At the GGA-PBE level, orthorhombic NiTiSi (010) (Pnma, #62) (film thickness 5.5 Å) shows a surface energy of 2.51 J/m².
According to GGA-PBE, the (001) surface of RuPdSi2 (P21) (4.7 Å film) (remark: doubtful: it includes the strain energy of another functional's geometry) has a surface energy of 1.14 J/m².